Simulation summary

At the r²SCAN level, the Mössbauer hyperfine parameters of 197Au in Pd₆AuZn [P4/mmm, tetragonal] shows a quadrupole splitting (Au) of 0.07 mm/s, a field gradient Vzz (Au) of 0.68 ×10²¹ V/m² and a field gradient's asymmetry (Au) of 0.00.
At the r²SCAN with spin–orbit coupling level, FePt [I41/amd] shows an orbital moments (spins along c, Fe) of 0.070 μB, an orbital moments (spins along c, Pt) of 0.107 μB, an orbital moments (spins along a, Fe) of 0.089 μB and an orbital moments (spins along a, Pt) of 0.100 μB.
At the r²SCAN with spin–orbit coupling level, Cr2Ni9Rh [P4/mmm] shows an orbital moments (spins along c, Cr) of 0.005 μB, an orbital moments (spins along c, Rh) of 0.077 μB, an orbital moments (spins along a, Cr) of 0.008 μB and an orbital moments (spins along a, Rh) of 0.091 μB.
At the r²SCAN+rVV10 with HSE06 band edges level, a film of perovskite GdScO₃(100) on orthorhombic Bi₂S₃(100) (remark: 4f levels left out) shows a conduction offset (film less substrate) of 3.36 eV.
At the r²SCAN with spin–orbit coupling level, Sc₄Mg₃Co [P4/mmm, tetragonal] shows a magnetic anisotropy constant of -0.027 MJ/m³ and a magnetic anisotropy energy of -0.029 meV per magnetic atom.
According to r²SCAN+rVV10, Cmcm TiSi2(010) on Fm-3m ZrN(100) (remark: the work of separation and contact potential missed their lab checks) has a work of separation of 2.11 J/m² and a contact potential of 2.82 eV.
At the r²SCAN level, the Mössbauer hyperfine parameters of 197Au in La₄Ag₃Au [P4/mmm, tetragonal] shows a quadrupole splitting (Au) of -0.32 mm/s, a field gradient Vzz (Au) of -3.02 ×10²¹ V/m² and a field gradient's asymmetry (Au) of 0.00.
According to r²SCAN with spin–orbit coupling, FePd₈ [I4/mmm, tetragonal] has an orbital moments (spins along c, Fe) of 0.062 μB and an orbital moments (spins along a, Fe) of 0.062 μB.
According to r²SCAN, Y₂IrPt₃Ge₄ [P4̄m2, tetragonal] has a field gradient Vzz (Ir) of -12.4 ×10²¹ V/m², a field gradient's asymmetry (Ir) of 0.00, a quadrupole coupling size (Ir) of 246 MHz and a highest NQR line (Ir) of 123 MHz.
At the r²SCAN level, the 193Ir Mössbauer spectrum of Y4IrAl3 [Pmm2] shows a quadrupole splitting (Ir) of 3.82 mm/s, a field gradient Vzz (Ir) of 22.6 ×10²¹ V/m² and a field gradient's asymmetry (Ir) of 0.78.
At the r²SCAN level, NiRh₃Ir [P1̄, triclinic] shows a field gradient Vzz (Ir) of 2.70 ×10²¹ V/m² and a field gradient's asymmetry (Ir) of 0.78.
At the r²SCAN+rVV10 with HSE06 band edges level, a film of cubic PbTe(100) on cubic ScN(100) (remark: this method missed its lab check) shows a valence offset (film less substrate) of -0.22 eV and a conduction offset (film less substrate) of -0.94 eV.